We ran r2SCAN on an O atom (bonded to 1 In, 1 Ga and 1 Zn at 1.80 to 2.10 Å) in low-density a-InGaZnO4 (ρ = 4.75 g/cm³) (defect-free, quenched sample 2) (remark: such values missed their lab check; a learned potential made the glass) and found that its ¹⁷O C_Q is 3.44 MHz and its η (EFG) is 0.89.